formula & symmetry & case & functional & result \\
\hline
ZrTiGe2O8 & P2/c & 2 + 2 superlattice & MS2 & hole mass (harmonic mean over directions) 1.817 m_e \\
zinc-blende boron phosphide & F-43m & - & DFT (r2SCAN) & hole mass (harmonic mean over directions) 0.265 m_e; median energy of the optical transitions 6.410 eV \\
MgAs2 & I4122 & - & HSEsol & hole mass (harmonic mean over directions) 0.310 m_e \\
RbLaS2 & R-3m & - & PBEsol+SOC & hole mass (harmonic mean over directions) 0.786 m_e \\